DFT results

Crystal & Space group & Case & Functional & Remark & Result \\
\hline
BaRuIrAs2 & I-4m2 & (100) surface, 4.1 Å film & PET-MAD-S 1.6 (machine-learned potential) & - & surface energy γ 1.20 J m⁻² \\
SrMgCu$_2$ & P6$_3$/mmc & neutral Mg on the Cu site, 32-atom supercell, referenced to the pure elements & HSE06 & doubtful: it includes the strain energy of another functional's geometry & defect formation energy 0.62 eV \\